Simulation summary

Q: What does r2SCAN give for a neutral vacancy on the Co sublattice in CoPt4 (I4/mmm)?
A: The change of the net moment by a vacancy is -2.6 μB.

Q: What does r2SCAN give for a neutral N vacancy in Hf3SnN (Cmcm)?
A: The change of the net moment by a vacancy is 0.00 μB.

Q: What does r2SCAN give for a neutral vacancy on the O sublattice in Sr3LaAl3TaO12 (Amm2)?
A: The change of the net moment by a vacancy is -2.42 μB.

Q: What does r2SCAN give for a neutral vacancy on the N sublattice in Y3HfN4 (R-3m)?
A: The change of the net moment by a vacancy is 0.00 μB.

Q: What does PBEsol give for a neutral vacancy on the O sublattice in La4Ir6O19 (I23)?
A: The change of the net moment by a vacancy is 0.00 μB.

Task: estimate the r2SCAN result for a neutral Zn vacancy in Li2ZnSnSe4 (Pc).
Answer: change of the net moment by a vacancy 0.00 μB

Q: What does r²SCAN+rVV10 give for a neutral vacancy on the Se sublattice in Mg2HgSe3 (Cmc2_1)?
A: The change of the net moment by a vacancy is 0.00 μB.